First-principles data

Mg3CdTe4 [P-43m], Sn on Te's site, an ordered alloy
functional: DD-RSH-CAM
d_min(Sn–Cd), q = -1: 2.72 Å
distance of the Sn atom from the lattice site, charge -1: 0.23 Å
d_min(Sn–Mg), q = -2: 2.68 Å
distance of the Sn atom from the lattice site, charge -2: 0.26 Å